| Formula | Space group | Case | Functional | Formation energy per atom [eV atom⁻¹] |
|---|---|---|---|---|
| sodium barium orthovanadate (NaBaVO4) | P3 | - | r²SCANh | -2.84 |
| Ba3S8V2 | R-3m | spin-paired calculation | GGA-PBE | -1.47 |
| AlBi2I5 | P2_1/m | - | r²SCAN+rVV10 | -0.50 |
| CaNiRu | Imma | - | r²SCAN | -0.04 |
| Ag2Br6Ni | R-3 | - | r²SCAN+rVV10 | -0.40 |
| Co2In3Sc3Zn | P-6 | - | r²SCAN | -0.38 |
| GaIrMgPd | F-43m | - | r²SCAN | -0.60 |
| Fe7Mn2Pt3Si8 | P4/mmm | - | GGA-PBE | -0.45 |